Rb4Ge(P2S6)2 (space group C2/c, monoclinic) was studied in r2SCAN+rVV10, where its principal component of the electric field gradient at the germanium site equals -3.53 ×10²¹ V/m², its EFG asymmetry parameter η at the Ge site equals 0.53, its magnitude of the Ge quadrupole coupling constant equals 16.7 MHz and its highest nuclear quadrupole resonance frequency of germanium equals 2.72 MHz. Within r2SCAN meta-GGA, TaRuPt2 (space group I4/mmm, tetragonal) is found to have a principal component of the electric field gradient at the tantalum site of -4.37 ×10²¹ V/m², an EFG asymmetry parameter η at the Ta site of 0.00, a magnitude of the Ta quadrupole coupling constant of 335 MHz, a highest nuclear quadrupole resonance frequency of tantalum of 71.8 MHz, a principal component of the electric field gradient at the ruthenium site of -9.16 ×10²¹ V/m² and an EFG asymmetry parameter η at the Ru site of 0.00. KAgZnBr4 (space group P21/m) was studied in r2SCAN+rVV10, where its principal component of the electric field gradient at the zinc site equals 1.78 ×10²¹ V/m², its EFG asymmetry parameter η at the Zn site equals 0.57, its magnitude of the Zn quadrupole coupling constant equals 5.25 MHz and its highest nuclear quadrupole resonance frequency of zinc equals 1.49 MHz. InSb2O4Cl (space group P4/mmm) was studied in r2SCAN meta-GGA, where its principal component of the electric field gradient at the chlorine site equals 2.85 ×10²¹ V/m², its EFG asymmetry parameter η at the Cl site equals 0.00, its magnitude of the Cl quadrupole coupling constant equals 5.64 MHz and its highest nuclear quadrupole resonance frequency of chlorine equals 2.82 MHz. MnGa2 (space group P4/mmm) was studied in r2SCAN meta-GGA, where its principal component of the electric field gradient at the manganese site equals -4.96 ×10²¹ V/m², its EFG asymmetry parameter η at the Mn site equals 0.00, its magnitude of the Mn quadrupole coupling constant equals 39.6 MHz, its highest nuclear quadrupole resonance frequency of manganese equals 11.9 MHz, its principal component of the electric field gradient at the gallium site equals 15.5 ×10²¹ V/m² and its EFG asymmetry parameter η at the Ga site equals 0.67. Within r2SCAN meta-GGA, SrPd9Sb2 (space group I4_1/amd, tetragonal) is found to have a principal component of the electric field gradient at the strontium site of 0.88 ×10²¹ V/m², an EFG asymmetry parameter η at the Sr site of 0.00, a magnitude of the Sr quadrupole coupling constant of 6.49 MHz, a highest nuclear quadrupole resonance frequency of strontium of 1.08 MHz, a principal component of the electric field gradient at the antimony site of 9.68 ×10²¹ V/m² and an EFG asymmetry parameter η at the Sb site of 0.49. Within r2SCAN meta-GGA, TaW3 (space group P4/mmm, tetragonal) is found to have a principal component of the electric field gradient at the tantalum site of -3.33 ×10²¹ V/m², an EFG asymmetry parameter η at the Ta site of 0.00, a magnitude of the Ta quadrupole coupling constant of 255 MHz and a highest nuclear quadrupole resonance frequency of tantalum of 54.6 MHz. La5Ag2Sn (space group I4/mcm, tetragonal) was studied in r2SCAN meta-GGA, where its principal component of the electric field gradient at the silver site equals -5.51 ×10²¹ V/m², its EFG asymmetry parameter η at the Ag site equals 0.49, its principal component of the electric field gradient at the tin site equals -6.96 ×10²¹ V/m² and its EFG asymmetry parameter η at the Sn site equals 0.00. La8AsP3Te4 (space group R-3m, rhombohedral) was studied in r2SCAN+rVV10, where its principal component of the electric field gradient at the arsenic site equals 1.04 ×10²¹ V/m², its EFG asymmetry parameter η at the As site equals 0.00, its magnitude of the As quadrupole coupling constant equals 7.81 MHz, its highest nuclear quadrupole resonance frequency of arsenic equals 3.91 MHz, its principal component of the electric field gradient at the phosphorus site equals 0.40 ×10²¹ V/m² and its EFG asymmetry parameter η at the P site equals 0.07. Within r2SCAN meta-GGA, La2RuGa12 (space group P4/nbm, tetragonal) is found to have a principal component of the electric field gradient at the lanthanum site of 3.34 ×10²¹ V/m², an EFG asymmetry parameter η at the La site of 0.25, a magnitude of the La quadrupole coupling constant of 16.6 MHz and a highest nuclear quadrupole resonance frequency of lanthanum of 3.54 MHz. Within r2SCAN meta-GGA, TiMnCo2Pt2Al2 (space group P-4m2, tetragonal) is found to have a principal component of the electric field gradient at the titanium site of -0.20 ×10²¹ V/m², an EFG asymmetry parameter η at the Ti site of 0.00, a magnitude of the Ti quadrupole coupling constant of 1.21 MHz, a highest nuclear quadrupole resonance frequency of titanium of 0.259 MHz, a principal component of the electric field gradient at the manganese site of 0.32 ×10²¹ V/m² and an EFG asymmetry parameter η at the Mn site of 0.00. Within r2SCAN meta-GGA, YCuO3 (space group Pbcm) is found to have a principal component of the electric field gradient at the yttrium site of -3.34 ×10²¹ V/m², an EFG asymmetry parameter η at the Y site of 0.64, a principal component of the electric field gradient at the copper site of -9.39 ×10²¹ V/m², an EFG asymmetry parameter η at the Cu site of 0.05, a magnitude of the Cu quadrupole coupling constant of 49.9 MHz and a highest nuclear quadrupole resonance frequency of copper of 25.0 MHz. Within r2SCAN meta-GGA, LaMgGe2 (space group I4_1/amd, tetragonal) is found to have a principal component of the electric field gradient at the lanthanum site of 0.17 ×10²¹ V/m², an EFG asymmetry parameter η at the La site of 0.39, a magnitude of the La quadrupole coupling constant of 0.824 MHz, a highest nuclear quadrupole resonance frequency of lanthanum of 0.174 MHz, a principal component of the electric field gradient at the magnesium site of 0.24 ×10²¹ V/m² and an EFG asymmetry parameter η at the Mg site of 0.76. Within r2SCAN+rVV10, C7H3BaNO4 (space group C2/c) is found to have a principal component of the electric field gradient at the barium site of -9.75 ×10²¹ V/m², an EFG asymmetry parameter η at the Ba site of 0.54, a magnitude of the Ba quadrupole coupling constant of 55.6 MHz, a highest nuclear quadrupole resonance frequency of barium of 29.2 MHz, a principal component of the electric field gradient at the nitrogen site of -9.28 ×10²¹ V/m² and an EFG asymmetry parameter η at the N site of 0.31. Within r2SCAN meta-GGA, Ni7Zn6Ge2 (space group Fd-3m, cubic) is found to have a principal component of the electric field gradient at the germanium site of 9.52 ×10²¹ V/m², an EFG asymmetry parameter η at the Ge site of 0.00, a magnitude of the Ge quadrupole coupling constant of 45.1 MHz and a highest nuclear quadrupole resonance frequency of germanium of 7.52 MHz. Within r2SCAN meta-GGA, TcBe22 (space group Fd-3m, cubic) is found to have a principal component of the electric field gradient at the technetium site of 0.00 ×10²¹ V/m².